| Crystal | Case | Method | Remark | Result |
|---|---|---|---|---|
| L12 Al₃Sc Σ5 (310)[001] symmetric tilt boundary with Si replacing Al | 0.95 solute atoms/nm² | PBEsol + Landauer transport | the same calculation in r2SCAN missed its lab check on pure metals' clean boundaries; may not be converged | added area-specific resistance vs. the undoped boundary 0 fΩ m²; RA 1.75 fΩ m²; average electron reflection coefficient 50.5 %; Landauer conductance per unit area 0.2879 ×10¹⁵ S/m² |
| O at a (101̄1)[12̄10] STGB in hcp Ru | interstitial solute, areal density 1.52 nm⁻² | LAK + Landauer transport | the same calculation in r2SCAN missed its lab check on pure metals' clean boundaries; may not be converged | added area-specific resistance vs. the undoped boundary 0.146 fΩ m²; RA 0.434 fΩ m²; average electron reflection coefficient 41.4 %; Landauer conductance per unit area 0.9543 ×10¹⁵ S/m² |
| interstitial C at the asymmetric 52.2° grain boundary (3 -4 0)/(2 -11 10) (Σ75) in CsCl-type NiAl | site ranked 3 of 108 from the most stable by a learned potential, 0.81 solute atoms per nm² | PBEsol + Landauer transport | the same calculation in r2SCAN missed its lab check on pure metals' clean boundaries; may depend on the cell's size; may not be converged | added area-specific resistance vs. the undoped boundary 0.020 fΩ m²; RA 0.709 fΩ m²; average electron reflection coefficient, incident from the (3 4̄ 0) grain 42.1 %; average electron reflection coefficient, incident from the (2 1̄1 10) grain 42.5 %; Landauer conductance per unit area 0.5967 ×10¹⁵ S/m² |
| phosphorus at a Σ5 coincidence-site-lattice symmetric tilt boundary in fcc Cu, (210) plane and [001] tilt axis | replacing Cu, 3.5 solute atoms per nm² | r2SCAN + Landauer transport | this method missed its lab check on pure metals' clean boundaries; the solute changed the boundary's structure; may not be converged | added area-specific resistance vs. the undoped boundary 0.401 fΩ m²; RA 0.543 fΩ m²; average electron reflection coefficient 38.6 %; Landauer conductance per unit area 0.7109 ×10¹⁵ S/m² |
| Sn impurity at the bcc Mo Σ5 (310)[001] symmetric tilt GB | replacing Mo, 3.19 solute atoms per nm² | LAK + Landauer transport | the same calculation in r2SCAN missed its lab check on pure metals' clean boundaries; may not be converged | added area-specific resistance vs. the undoped boundary 0.46 fΩ m²; RA 1.16 fΩ m²; average electron reflection coefficient 57.9 %; Landauer conductance per unit area 0.4979 ×10¹⁵ S/m² |
| interstitial H at the Σ5(310)[001] STGB in CsCl-type RuAl | 1.18 solute atoms/nm² | LAK + Landauer transport | the same calculation in r2SCAN missed its lab check on pure metals' clean boundaries | added area-specific resistance vs. the undoped boundary -0.22 fΩ m²; RA 2.34 fΩ m²; average electron reflection coefficient 75.3 %; Landauer conductance per unit area 0.3215 ×10¹⁵ S/m² |
| Ti substituting for Al at the (101)[010] symmetric tilt grain boundary in θ-CuAl2 | 1.08 solute atoms per nm² | PBEsol + Landauer transport | the same calculation in r2SCAN missed its lab check on pure metals' clean boundaries; a lower structure of the clean boundary exists; may not be converged | added area-specific resistance vs. the undoped boundary 0.124 fΩ m²; RA 0.762 fΩ m²; average electron reflection coefficient 43.5 %; Landauer conductance per unit area 0.5715 ×10¹⁵ S/m² |
| P-decorated Σ7(321)/[1̄11] STGB in fcc-Rh | interstitial solute, areal density 3.7 nm⁻² | r2SCAN + Landauer transport | this method missed its lab check on pure metals' clean boundaries; may not be converged | added area-specific resistance vs. the undoped boundary -0.010 fΩ m²; RA 0.493 fΩ m²; average electron reflection coefficient 53.3 %; Landauer conductance per unit area 1.080 ×10¹⁵ S/m² |